Computed values

the second transition state in the aqueous cleavage of the Si-N bond of SiF3-N(SiH3)2 (a cluster model of silicon nitride) by H2PO4⁻, 3 further explicit waters, etchant at 1 mol/L, associative path; at this point: H transfer by ωB97M-V/SMD//B3LYP-D4 => Si–N(leaving group) Wiberg bond index 0.75, IAO partial charge of the central Si 1.97 e, IAO partial charge of the leaving nitrogen atom -1.34 e
first intermediate in the H$_3$PO$_4$-assisted hydrolysis of the Si-N bond of the silicon nitride cluster model Si(NHSiH$_3$)(NH$_2$)$_2$-NH$_2$ in aqueous solution, 3 further explicit waters, etchant at 1 mol/L, associative path; at this point: adduct by ωB97M-V/SMD//B3LYP-D4 => Si–N(leaving group) Wiberg bond index 0.75, IAO partial charge of the central Si 1.72 e, IAO partial charge of the leaving nitrogen atom -0.98 e, bond order (Wiberg) of the new Si–O linkage 0.41
first transition state in the aqueous cleavage of the Si-N bond of SiH-NH at a corner of the cage Si4(NH)6, whose other corners bear H (a cluster model of silicon nitride) by HF with H3O⁺, 3 further explicit waters, etchant at 1 mol/L, its parts already together, associative path; at this point: Si-F forms and 3 H transfers by ωB97M-V/SMD//B3LYP-D4 => Si–N(leaving group) Wiberg bond index 0.55, IAO partial charge of the central Si 1.48 e, IAO partial charge of the leaving nitrogen atom -0.96 e, Si-F Wiberg bond order (forming bond) 0.16
transition state 2 of the Si(NH$_2$)$_2$F-NHSiH$_3$ + OH⁻ reaction in water (Si-N cleavage, silicon nitride cluster model), 1 further explicit water, etchant at 1 mol/L, associative path; at this point: H transfer by ωB97M-V/SMD//B3LYP-D4 => Si–N(leaving group) Wiberg bond index 0.43, IAO partial charge of the central Si 1.79 e, IAO partial charge of the leaving nitrogen atom -1.04 e
transition state in the aqueous cleavage of the Si-N bond of Si(NH2)-NH at a corner of the cage Si4(NH)6, whose other corners bear H (a cluster model of silicon nitride) by H3PO4, 3 further explicit waters, etchant at 1 mol/L, direct path with no adduct; at this point: Si-O forms and Si-N breaks by ωB97M-V/SMD//B3LYP-D4 => Si–N(leaving group) Wiberg bond index 0.52, IAO partial charge of the central Si 1.72 e, IAO partial charge of the leaving nitrogen atom -0.94 e, Si-O Wiberg bond order (forming bond) 0.15
third transition state in the aqueous cleavage of the Si-N bond of Si(OSi(OH)3)(OH)2-NHSiH3 (a cluster model of nitride with silica on it) by acid hydrolysis with H3O⁺, 3 further explicit waters, etchant at 1 mol/L, associative path; at this point: Si-N breaks by ωB97M-V/SMD//B3LYP-D4 => Si–N(leaving group) Wiberg bond index 0.21, IAO partial charge of the central Si 1.91 e, IAO partial charge of the leaving nitrogen atom -0.97 e
aqueous Si(OH)-NH at a corner of the cage Si4(NH)6, whose other corners bear H, before any attack on the bond shown by the dash by ωB97M-V/SMD//B3LYP-D4 => Si–N(leaving group) Wiberg bond index 0.73, IAO partial charge of the central Si 1.79 e, IAO partial charge of the leaving nitrogen atom -1.21 e, HOMO level -9.280 eV, E$_{LUMO}$ (possibly a diffuse state) 0.709 eV
the third transition state in the aqueous cleavage of the Si-N bond of Si(NH2)3-NHSiH3 (a cluster model of silicon nitride) by F⁻, 3 further explicit waters, etchant at 1 mol/L, associative path; at this point: Si-N breaks by ωB97M-V/SMD//B3LYP-D4 => Si–N(leaving group) Wiberg bond index 0.21, IAO partial charge of the central Si 1.80 e, IAO partial charge of the leaving nitrogen atom -0.99 e